We ran r2SCAN+rVV10 on Ca2NiCl2 in P-3m1 and found that its formation energy is -1.40 eV/atom.

When Ti3W2O12 in C2/m is calculated with r2SCAN+U, the formation energy is -2.76 eV/atom.

We ran r²SCAN on Fe7Rh2Ga in P4/mmm and found that its formation energy is -0.22 eV/atom.

We ran HSE06 on Cu3PSe2S2 in Pmn2_1 and found that its formation energy is -0.32 eV/atom.

When CsTh2Te3 in P63/mmc is calculated with r²SCAN, the formation energy is -1.38 eV/atom.

We ran r²SCAN on CsTlTe in P21/m and found that its formation energy is -0.84 eV/atom.

When LiBi4S7 in P-3m1 is calculated with r2SCAN+rVV10, the formation energy is -0.48 eV/atom.

When Nb3HC2O in P-3m1 is calculated with r²SCAN, the formation energy is -0.98 eV/atom.

We ran r²SCAN on BiW2O6 in C2/c and found that its formation energy is -1.93 eV/atom.

We ran r²SCAN on MgZr3N in Pm-3m and found that its formation energy is -0.80 eV/atom.

When Ti3CuSi3 in Cmcm is calculated with r²SCAN, the formation energy is -0.68 eV/atom.

When Ga3I in I-42d is calculated with r2SCAN+rVV10, the formation energy is 0.00 eV/atom.

When LaAlS3 in C2/c is calculated with r2SCAN+rVV10, the formation energy is -1.88 eV/atom.

When CaInN in Pmma is calculated with r²SCAN, the formation energy is -0.58 eV/atom.

We ran r²SCAN on CsThAu2Sb2 in P6_3/mmc and found that its formation energy is -0.78 eV/atom.

When BiNbO4 in C2/c is calculated with r²SCAN, the formation energy is -2.29 eV/atom.

When ScSbSi2S6 in R3 is calculated with r2SCAN+rVV10, the formation energy is -0.93 eV/atom.

When Ti9V9Zn17Ga37 in Immm is calculated with r²SCAN, the formation energy is -0.26 eV/atom.

We ran r2SCAN+rVV10 on Cs6Hg3F2 in P4/mbm and found that its formation energy is -1.05 eV/atom.

When C14 Laves phase KAu2 in P63/mmc is calculated with r²SCAN, the formation energy is -0.34 eV/atom.

When ordered Na1.5Li1.5Sb in P-4m2 is calculated with r2SCAN+rVV10, the formation energy is -0.64 eV/atom.

When AgGaS2 in Pna2_1 is calculated with HSE06+D3, the formation energy is -0.62 eV/atom. Experiment gives AgGaS2 (I-42d) a formation enthalpy of -302.8 kJ/mol (298 K, EMF).

We ran r²SCAN on Ti5Pt2Cu3In3Sn2 in Cm and found that its formation energy is -0.44 eV/atom.

We ran r2SCAN+rVV10 on Li2NdAgOTeS in Pmmn and found that its formation energy is -1.76 eV/atom.

We ran r²SCAN on Ba3O2(O2) in P6_3/mmc and found that its formation energy is -2.39 eV/atom.

When BaSrScO3Cl in P-421m is calculated with r²SCAN, the formation energy is -3.31 eV/atom.

When Mn2AgAl in P4/mmm is calculated with r²SCAN, the formation energy is -0.10 eV/atom.

We ran r²SCAN on LiMgAlTeO6 in R3 and found that its formation energy is -2.29 eV/atom.

When W25N36 in P321 (non-spin-polarized) is calculated with r²SCAN, the formation energy is -0.52 eV/atom.

We ran r2SCAN+rVV10 on GeSi2O6 in Pnma and found that its formation energy is -2.55 eV/atom.

We ran r2SCAN+rVV10 on CuGaGeSiP4 in I-4 and found that its formation energy is -0.30 eV/atom.

We ran r2SCAN+rVV10 on Cu2HgSnTe4 in P2_1/m (non-spin-polarized) and found that its formation energy is -0.11 eV/atom.